Calculations on a neutral Al-on-Mo antisite in MoAl12 [Im-3] (52-atom cell) with r2SCAN+SOC yield a density of states within about 0.4 eV of the Fermi level of 0.292 states/eV per atom.
Calculations on Sr2PdNi3Sn4 [P-4m2, tetragonal] with r2SCAN+rVV10 yield a density of states within about 0.4 eV of the Fermi level of 0.571 states/eV per atom.
With r2SCAN, we obtain for Ni3Ga7 [Im-3m, cubic] a density of states within about 0.4 eV of the Fermi level of 0.247 states/eV per atom.
With PBEsol, we obtain for a neutral In-site vacancy in Pd9CuIn2 [P4/mmm, tetragonal] (24-atom cell) a density of states within about 0.4 eV of the Fermi level of 0.940 states/eV per atom.
With HSE06, we obtain for Ru substituting for Si in FeSi2 [P4/mmm] (1 in 16) a density of states within about 0.4 eV of the Fermi level of 0.181 states/eV per atom.
With MS-B86bl, we obtain for a Ca substitutional on Sr in SrMgPt2Zn [I-4m2, tetragonal] (1 in 5) a density of states within about 0.4 eV of the Fermi level of 0.346 states/eV per atom.
Calculations on BaSrZn4AlSn3 [I2_12_12_1, orthorhombic] with MS-PBEl (remark: doubtful) yield a density of states within about 0.4 eV of the Fermi level of 0.249 states/eV per atom.
Calculations on LaAu2Ge2 [P4/nmm, tetragonal] with HSE06 yield a density of states within about 0.4 eV of the Fermi level of 0.290 states/eV per atom.
With r2SCAN, we obtain for a neutral interstitial H atom in Sc2Se [P-3m1, trigonal] (27-atom cell) a density of states within about 0.4 eV of the Fermi level of 0.995 states/eV per atom.
Calculations on a neutral Pt-site vacancy (next to 6 Ca and 3 Sn) in CaPtSn [P31m, trigonal] (27-atom cell) with PBEsol yield a density of states within about 0.4 eV of the Fermi level of 0.493 states/eV per atom.
Calculations on Hf substituting for Ta (next to 8 Ta) in Ta7Mo [C2/m] (1 in 28) with PBEsol yield a density of states within about 0.4 eV of the Fermi level of 1.205 states/eV per atom.
With r2SCAN+SOC, we obtain for a neutral Ir-site vacancy (14-fold site) in Mg2Ir5AlB2 [P4/mbm, tetragonal] (40-atom cell) a density of states within about 0.4 eV of the Fermi level of 0.266 states/eV per atom.
With HSE06, we obtain for a neutral O vacancy in IrO3 [R-3c] (32-atom cell) a density of states within about 0.4 eV of the Fermi level of 0.364 states/eV per atom.
Calculations on a neutral interstitial N atom in Mg4La2PdAu [Amm2, orthorhombic] (32-atom cell) with r2SCAN+SOC yield a density of states within about 0.4 eV of the Fermi level of 0.549 states/eV per atom.
With PBEsol, we obtain for Ca2NiC2 [P-3m1, trigonal] a density of states within about 0.4 eV of the Fermi level of 0.505 states/eV per atom.
Calculations on YAgAl4Ge2 [R-3m] with LDA yield a density of states within about 0.4 eV of the Fermi level of 0.242 states/eV per atom.
With SCAN+rVV10, we obtain for MgNi4Zn [F-43m, cubic] a density of states within about 0.4 eV of the Fermi level of 0.909 states/eV per atom.
Calculations on neutral antisite Al on the I sublattice (next to 1 I and 4 La) in La3Al2I2 [P-1, triclinic] (28-atom cell) with HSE06 yield a density of states within about 0.4 eV of the Fermi level of 0.465 states/eV per atom.
With r2SCAN, we obtain for V substituting for Ru in hcp Ru [P63/mmc] (6.25% V) a density of states within about 0.4 eV of the Fermi level of 0.797 states/eV per atom.
With vdW-DF, we obtain for Sr2Ag [C2/m, monoclinic] a density of states within about 0.4 eV of the Fermi level of 0.712 states/eV per atom.
With WC, we obtain for marcasite-type RuN2 a density of states within about 0.4 eV of the Fermi level of 0.516 states/eV per atom.
Calculations on a Mo substitutional on W in D1a WNi4 (25% Mo) with optB88-vdW yield a density of states within about 0.4 eV of the Fermi level of 1.009 states/eV per atom.
With LDA, we obtain for Ca3Mg4Ge4 [C2/m] a density of states within about 0.4 eV of the Fermi level of 0.186 states/eV per atom.
Calculations on a Cl substitutional on Te in NbMoSe3Te [P-3m1, trigonal] (1 in 6) with rVV10 yield a density of states within about 0.4 eV of the Fermi level of 0.432 states/eV per atom.